Simulation summary

AlCoCuTi (P4mm, #99) | SCAN | formation energy per atom: -0.42 eV atom⁻¹
C2MoTa (P-6m2, #187) | PBEsol | formation energy per atom: -0.20 eV atom⁻¹
PPb2S6Sc (Fm-3m, #225) | PBE (remark: doubtful: it includes the strain energy of another functional's geometry) | formation energy per atom: -0.46 eV atom⁻¹
Ti4TeS3 (P-6m2) | r2SCAN (remark: doubtful: it includes the strain energy of another functional's geometry) | formation energy per atom: -1.31 eV atom⁻¹
CdSnO2 (P4mm) | MS2 (remark: doubtful: it includes the strain energy of another functional's geometry) | formation energy per atom: -0.97 eV atom⁻¹
Ru4Si3Sn (R3, #146) | PBE | formation energy per atom: -0.39 eV atom⁻¹
O8SiTi2Zr (P-1, #2) | SevenNet-0 (machine-learned potential) | formation energy per atom: -2.95 eV atom⁻¹
In3Al2N5 (Imm2) | PBEsol | formation energy per atom: -0.57 eV atom⁻¹
Hf2NbO8Ti (P2, #3) | PBE (remark: doubtful: it includes the strain energy of another functional's geometry) | formation energy per atom: -3.11 eV atom⁻¹
AlC2Hf3 MAX phase | PBEsol | formation energy per atom: -0.85 eV atom⁻¹
H2Sr (Fm-3m, #225) | PBE | formation energy per atom: -0.52 eV atom⁻¹ [measured: H2Sr (α, PbCl2 type, Pnma): formation enthalpy = -177 kJ/mol (298 K)]
ReW3 (Immm, #71) | PET-OMat-S (machine-learned potential) | formation energy per atom: 0.04 eV atom⁻¹